amorphous InGaZnO4 (cooled at 3 K/ps), Ga atom (bonded to 4 O; 3.03 Å from the defect) at an O vacancy holding one H (charge +1; as H on metal; the missing O was bonded to 2 Ga and 1 Zn; nearest metals Ga at 1.8 Å, Ga at 2.0 Å, Zn at 2.7 Å, Zn at 2.9 Å and Zn at 3.2 Å); HSE06 on r²SCAN geometries (remark: such values missed their lab check; a learned potential made the glass); quadrupole coupling C_Q of ⁷¹Ga: -20.7 MHz
bare TiN(100), reaction Ru(tmm)(CO)3 → Ru(tmm)(CO)2* + CO* (Ru(tmm)(CO)3 = tricarbonyl(trimethylenemethane)ruthenium) at a full inhibitor layer of pivalic acid (bound by tBuCOOH → C5H9O2* + ½ H2; 3.9 per nm²), less one molecule per cell,, 1.78 nm² cell, gas at 10 Pa; transition-state theory on optB88-vdW//r²SCAN+rVV10 (remark: not checked against measurements; from a constrained structure, not a true saddle; the product can fall back, so it assumes a further step that takes 1 s; with estimated vibrations); log10 of the net rate per site in s⁻¹, ignoring competing reactions (150 °C): -33.9; log10 of the net rate per site in s⁻¹, ignoring competing reactions (250 °C): -30.1; log10 of the net rate per site in s⁻¹, ignoring competing reactions (350 °C): -27.4
gas-phase dissociation TiCl(NMe2)2 → TiCl(NMe2) + NMe2; PBE0-D3(BJ)//ωB97X-D3(BJ) (remark: not checked against measurements); bond dissociation energy at 0 K: 3.41 eV
amorphous InGaZnO_x (In/Ga/Zn molar ratio 1/1/2), O atom (bonded to 2 In and 1 Ga; 3.05 Å from the defect) at interstitial H (charge -1; as H on metal; nearest metals Ga at 1.7 Å, In at 1.9 Å, Zn at 2.7 Å, In at 3.1 Å and Zn at 3.2 Å); DFT-r2SCAN (remark: such values missed their lab check; a learned potential made the glass; usually not the lowest form at this charge); quadrupole coupling C_Q of ¹⁷O: 4.07 MHz; field-gradient asymmetry η: 0.55
amorphous In3GaZn2O8 with an amorphous Al2O3 overlayer, In atom (bonded to 5 O at 2.06 to 2.38 Å; 3.8 Å from the defect's centre; 5.0 Å into the amorphous In3GaZn2O8 from the interface) at an O vacancy with added 2 H (charge +4; 2.0 Å into the amorphous In3GaZn2O8 from the interface) in a stack; DFT-HSE06 (remark: one small model of the interface; includes a wider rearrangement of the stack; the passivant doesn't stay bonded at the defect); intrinsic-atomic-orbital (IAO) charge of In (ground state): 1.16 e
wurtzite GaN with Sc on 37.5% of the cation sites, stress-free, one quasi-random Ga30Sc18N48 cell; DFT-HSE06; lattice constant a: 3.318 Å; lattice constant c: 5.206 Å
4H-silicon carbide [P6_3mc], interstitial Si, N↑ − N↓ equivalent to 1 μB at q = +3 and 0 μB at q = +2; DFT-r2SCAN (remark: one charge is never the lowest (negative U)); mass-weighted displacement ΔQ between the charge states (+3/+2): 0.68 amu^½ Å; largest displacement of an atom between the charge states (+3/+2): 0.05 Å
F-covered Au(111) (7.7 F atoms per nm² on the terrace), etch step *AuF + *F → AuF2(g) (the Au is an adatom, and takes F from the terrace), 1.16 nm^2 surface supercell; rev-vdW-DF2//r²SCAN+rVV10 (remark: not checked against measurements; its electronic state is in doubt; the initial surface has a lower form; the open-shell product is less sure); reaction energy (to the separated products): 0.67 eV
β-silicon nitride, In atom occupying a Si lattice site, direction-averaged, q = -1, n_def = 1e20 cm⁻³, carrier-phonon scattering not included; HSE06 (partly with r²SCAN force constants) + T-matrix and Boltzmann transport (remark: the same calculation in r2SCAN missed its lab check on dopants that give free carriers; the defect's scattering is probably a little low; may not be converged in the phonon mesh; this method makes the pure crystal's conductivity far too high); lattice thermal conductivity at 200 K: 83.3 W/(m K); lattice thermal conductivity at 400 K: 52.4 W/(m K); lattice thermal conductivity at 600 K: 39.5 W/(m K)
amorphous oxide of In and Zn in the atomic ratio 1:3, O atom (bonded to 1 In and 3 Zn; 2.77 Å from the defect) at an O vacancy holding one H (charge -1; as H on metal; the missing O was bonded to 2 In and 2 Zn; nearest metals Zn at 1.8 Å, In at 2.0 Å, In at 2.3 Å, Zn at 2.4 Å and Zn at 3.3 Å); DFT-r2SCAN (remark: such values missed their lab check; a learned potential made the glass; it may ionize in a larger cell; metals trap two of the electrons, and in HSE06 such forms are almost never as stable as charge +1); quadrupole coupling C_Q of ¹⁷O: 3.80 MHz; field-gradient asymmetry η: 0.43
gaseous FeO⁺, sextet, cation of: iron monoxide; ωB97X-D3(BJ); Hirshfeld charge on the Fe atom: 1.14 e; Hirshfeld charge on the O atom: -0.14 e; Hirshfeld spin population on the Fe atom: 3.90; Hirshfeld spin population on the O atom: 1.10
clean (101) surface of anatase TiO2, etch step *TiF2 + HF(g) → *TiF2-F + H (on 1 O) (HF splitting its H-F bond; once the site has reacted with 2 HF), 1.16 nm^2 surface supercell; RPBE//r²SCAN+rVV10 (remark: not checked against measurements; a lower path may exist); activation barrier (from the adsorbed state): 0.45 eV; transition-state energy (relative to the separated reactants): 0.24 eV; reverse barrier: 0.33 eV
amorphous InGaZnO_x (In/Ga/Zn molar ratio 2/1/1), Zn atom (bonded to 4 O; 2.45 Å from the defect) at an O vacancy (charge +2; the missing O was bonded to 3 In and 1 Zn; nearest metals In at 2.4 Å, Zn at 2.5 Å, In at 2.6 Å, In at 2.6 Å and In at 3.4 Å); DFT-r2SCAN (remark: not checked against measurements; a learned potential made the glass; without the cell's charged background, about 0.2 eV higher per unit of positive charge; with the core hole its sign may differ); initial-state Zn 1s binding-energy shift (relative to its element's mean in the defect-free film): 0.42 eV; initial-state Zn 1s binding-energy shift (relative to the same atom without the defect): 0.20 eV
gas-phase dissociative electron attachment e⁻ + SeMeCl → SeMe + Cl⁻; B2GP-PLYP-D3(BJ)//ωB97X-D3(BJ) (remark: not checked against measurements); thermochemical threshold energy at 0 K: -0.97 eV
amorphous InGaZnO_x (In/Ga/Zn molar ratio 3/1/2), Ga atom (bonded to 4 O; 2.95 Å from the defect) at interstitial H (charge -1; as a hydroxyl; nearest metals Zn at 2.5 Å, Ga at 2.9 Å, In at 2.9 Å, Ga at 2.9 Å and In at 3.0 Å); DFT-r2SCAN (remark: not checked against measurements; a learned potential made the glass; it may ionize in a larger cell; metals trap two of the electrons, and in HSE06 such forms are almost never as stable as charge +1; without the cell's charged background, about 0.2 eV higher per unit of positive charge; with the core hole its sign may differ); initial-state Ga 1s binding-energy shift (relative to its element's mean in the defect-free film): -0.15 eV; initial-state Ga 1s binding-energy shift (relative to the same atom without the defect): 0.15 eV
reaction Rh(cod)(Cp)* → Rh(cyclo[CCHCHCHCH])(cod)* + H* on Rh(111) precovered with 3.8 NH per nm², 1.57 nm² cell, cod: 1,5-cyclooctadiene; rev-vdW-DF2 (remark: this method missed its lab check on clean surfaces' barriers); activation barrier from the adsorbed reactant: 0.26 eV
Bi6 cluster on Ta(110), adsorbed without reacting with the surface; r²SCAN+rVV10 (remark: this method missed its lab check; a larger cell may hold a lower, longer shape); energy of the heaped or upright form less the flat-lying form: 5.17 eV
Langmuir–Hinshelwood step Al(CH3)(a) + H(a) → Al(a) + CH4(a) on the (0001) face of Co; rev-vdW-DF2 (remark: this method puts whole depositions too far uphill); reaction energy (each species adsorbed separately): 0.74 eV
hydroxylated (-111) surface of monoclinic ZrO2, with 4.5 bridging OH groups per nm², reaction O-H* + MoO2Cl2 → O-MoO2Cl* + HCl at a full inhibitor layer of acetylacetone (enol) (bound by Hacac + OH* → C5H7O2* + H2O; 3.0 per nm²), simulation cell cross-section 1.33 nm²; rev-vdW-DF2//r²SCAN+rVV10 (remark: not checked against measurements); transition-state energy (relative to the separated reactants): 0.62 eV; activation barrier (from the adsorbed state): 1.08 eV; shift of the transition-state energy by the inhibitor (inhibited less uninhibited surface, each at its best site): 2.33 eV; reaction energy (from the separated reactants to the adsorbed products): -0.28 eV; reaction energy (from the separated reactants to the separated products): 0.18 eV
aqueous Ge–H oxidation of Ge, modeled by the cluster GeH(GeH3)2-H, with HO2⁻ as the oxidizing agent, 6 extra explicit waters, c(etchant) = 1 mol/L, oxidation in one step; ωB97M-V/SMD//B3LYP-D4 (remark: this method missed its lab check; probably too high, as this functional overestimates saddles with a long O-O bond; ωB97M-V's barriers for Ge and SiGe are far above those from measured etch rates); gas-phase electronic part of the Gibbs energy barrier at 25 °C: 90.5 kJ/mol; continuum solvation part of the Gibbs energy barrier at 25 °C: -2.0 kJ/mol; zero-point part of the Gibbs energy barrier at 25 °C: -5.0 kJ/mol; thermal enthalpy part of the Gibbs energy barrier at 25 °C: 5.3 kJ/mol; entropic (-TΔS) part of the Gibbs energy barrier at 25 °C: 42.6 kJ/mol
substrate-free Hf0.5Zr0.5O2 film 5 cation layers thick, cut parallel to the (-111) plane of the monoclinic P21/c crystal, hafnium and zirconium occupying alternate planes, 4 H2O added to each face of the 44 Å² cell; one-shot HSE06 on r²SCAN+rVV10 orbitals and geometries (remark: not checked against measurements; some molecules are loosely bound and turn easily; sensitive to the arrangement of H; the k-mesh can miss a band edge); electron affinity (from the bulk band edge, face with the higher vacuum level): 0.86 eV; electron affinity (from the bulk band edge, face with the lower vacuum level): 0.83 eV
(110) surface of molybdenum with a 2×1 superstructure of oxygen in threefold hollows at half-monolayer coverage, N atom (bonded to 2 C and Sn; one of 2 alike) of intact adsorbed Sn(NMe2)4, surface concentration Γ = 0.89 nm⁻²; RPBE ΔSCF on r²SCAN+rVV10 geometries (remark: not checked against measurements; the hole is probably overscreened in this small cell); core-level N 1s binding-energy shift (relative to N bonded to 2 C and Sn in gaseous Sn(NMe2)4, after adding the adsorbate-free surface's work function): -0.51 eV
organosilica glass (SiCOH) with Si:CH3 = 3:2 (model composition Si27C18O45H54), reaction Si-CH3 + HCl → Si-Cl + CH4 of one molecule with one Si-CH3 bond, for one representative 1.84 Å Si–C bond, attacked Si coordinated by 3 O and 1 C, leaving C by 3 H and 1 Si, at 111°, 111° and 111° to the breaking bond; r²SCAN+rVV10 (remark: the glass is a bond-switching model); zero-point correction to the energy of the molecule beside the bond before it reacts (relative to the free gas and the empty glass): 0.07 eV; zero-point correction to the transition-state energy (relative to the free gas and the empty glass): 0.04 eV; zero-point correction to the reaction energy (from the free gas and the empty glass, with the by-product removed to the gas): 0.08 eV
O vacancy with 2 added H atoms near the amorphous HfO2/amorphous InGaZnO4 interface, z = 0.8 Å into amorphous InGaZnO4, with z = 0 at interface 1; DFT-HSE06 (remark: one site in one model; one charge is only metastable; the glass itself may hold the carrier; the passivant doesn't stay bonded at the defect; includes a wider rearrangement of the stack; this method missed its lab check); transition level above valence band of amorphous InGaZnO4 (+4/+2): 2.93 eV